DFT results

compound  system  method  remark  result
aqueous-phase [Ga(C2H7NO)(H2O)4]3+  octahedral, singlet, ligand bound by 1 alcohol OH and 1 amine N, protonated at coordinated alcohol O; ligand, in any protonation state: ethanolamine  B3LYP-D4/C-PCM with 12 explicit outer waters  -  mean bond length from Ga to the ligand's alcohol OH 2.020 Å; average bond distance between Ga and the amine N of the ligand 2.059 Å; average Ga–Ow bond distance 1.998 Å; number of solute–H···OH₂ hydrogen bonds to the outer waters 9; number of solute–outer water hydrogen bonds with the solute as acceptor 0.00
loss of one H atom from adsorbed CH3C(O)CHC(CH2)O to the surface, forming CH3C(O)CHC(CH)O* and H*, on Si-terminated CoSi2(111)  -  harmonic transition-state theory on rev-vdW-DF2  this method missed its lab check on barriers; the surface itself rearranges  base-10 logarithm of the forward reaction rate constant in s⁻¹ at 200 °C 5.6; base-10 logarithm of the forward reaction rate constant in s⁻¹ at 300 °C 6.9; base-10 logarithm of the forward reaction rate constant in s⁻¹ at 400 °C 7.8; log10 kb (s⁻¹ per site, unit coverages) at 300 °C 5.8
aqueous [CeF4(H2O)4]  dodecahedral, singlet  ωB97M-V/SMD//B3LYP-D4 with no outer waters  -  lowest Ce–F WBI 0.85; largest Wiberg index of any bond between cerium and fluorine 0.86; lowest Ce–OH2 Wiberg bond index 0.27; WBI_max(Ce–OH₂) 0.28
fluorine incorporated in place of oxygen in an amorphous Ga-Zn-O network (Ga-to-Zn ratio of 1 to 1)  O site with bond lengths of 1.92, 1.96 Å (O–Ga) and 2.00, 2.21 Å (O–Zn) before defect formation, εF at the CBM, μ = ½E(F2) and ½E(O2)  HISS  a learned potential made the glass; not checked against measurements; one site in one model  ΔEf (charge +1) 0.24 eV